[harmonic transition-state theory on RPBE//rev-vdW-DF2] reaction HI* + O* → OH* + I* on Si-terminated hexagonal MoSi2(10-11): 200 °C forward rate constant per site at unit coverages, log10(k/s⁻¹) = 10.8, 300 °C forward rate constant per site at unit coverages, log10(k/s⁻¹) = 11.1, 400 °C forward rate constant per site at unit coverages, log10(k/s⁻¹) = 11.2
[harmonic transition-state theory on rev-vdW-DF2] the reaction cyclo[C(CH(CH3)2)CH(O)CHC(CH2)CHCH]* → cyclo[C(C(CH3)2)CH(O)CHC(CH2)CHCH]* + H* on Ru(0001) (remark: this method missed its lab check on barriers): log10 of the forward rate constant in s⁻¹ at 200 °C = 6.4, log10 of the forward rate constant in s⁻¹ at 300 °C = 7.6, log10 of the forward rate constant in s⁻¹ at 400 °C = 8.4, log10 of the reverse rate constant in s⁻¹ at 300 °C, per site at unit coverages = 6.6
[harmonic transition-state theory on optB88-vdW//rev-vdW-DF2] the reaction AlClF* → AlCl* + F* on Al/Rh-terminated RhAl(110) (remark: the same calculation in rev-vdW-DF2 missed its lab check on barriers): log10 of the forward rate constant in s⁻¹ at 200 °C = 4.5, log10 of the forward rate constant in s⁻¹ at 300 °C = 6.0, log10 of the forward rate constant in s⁻¹ at 400 °C = 7.0, log10 of the reverse rate constant in s⁻¹ at 300 °C, per site at unit coverages = 10.9
[harmonic transition-state theory on RPBE//rev-vdW-DF2] decomposition of surface-bound SiH2 to surface-bound SiH and hydrogen adatom on Co(0001) (remark: no saddle was found on the path): log10 of the forward rate constant in s⁻¹ at 200 °C = 10.1, log10 of the forward rate constant in s⁻¹ at 300 °C = 10.8, log10 of the forward rate constant in s⁻¹ at 400 °C = 11.3, log10 of the reverse rate constant in s⁻¹ at 300 °C, per site at unit coverages = 9.2